HSE06 run on 4H-SiC (P63mc), Ag on Si's site, 4H polytype, charge -1, spin 1, on the hexagonal site of Si, about C3v symmetry, nucleus: Si with 4 C at 1.81 to 1.90 Å, 3.31 Å from the atom with the most spin, mean of 3 alike finished: net spin on the atom (in its Voronoi cell) = 0.006 electrons, net s spin on the atom (in its PAW sphere) = 0.001 electrons, net p spin on the atom (in its PAW sphere) = 0.002 electrons, net d spin on the atom (in its PAW sphere) = 0.001 electrons
HSE06 run on m-HfO2, Zr(Hf)-C(O), charge +1, spin 1/2, on the O site with 3 Hf at a mean 2.08 Å, about C1 symmetry, nucleus: Hf with 6 O at 2.07 to 2.25 Å and 1 C at 2.21 Å, 2.21 Å from the atom with the most spin finished: net spin on the atom (in its Voronoi cell) = 0.016 electrons, net d spin on the atom (in its PAW sphere) = 0.010 electrons
r2SCAN on HSE06 geometries run on diamond cubic Si (Fd-3m), Au on Si's site next to interstitial Mn, charge +1, spin 3/2, about C3v symmetry, nucleus: Si with 3 Si at 2.35 to 2.37 Å, 1 Au at 2.50 Å and 1 Mn at 2.72 Å, 2.72 Å from the atom with the most spin, mean of 3 alike (remark: may be spin-contaminated; sensitive to the k-mesh) finished: net spin on the atom (in its Voronoi cell) = -0.137 electrons
PBEsol on HSE06 geometries run on ordered Hf0.5Zr0.5O2 (Pc), W(Hf)-Si(Hf), polar orthorhombic phase, Hf and Zr in alternate (001) planes, charge -1, spin 3/2, about C1 symmetry, nucleus: Zr with 7 O at 2.05 to 2.28 Å, 3.42 Å from the atom with the most spin finished: net spin on the atom (in its Voronoi cell) = 0.024 electrons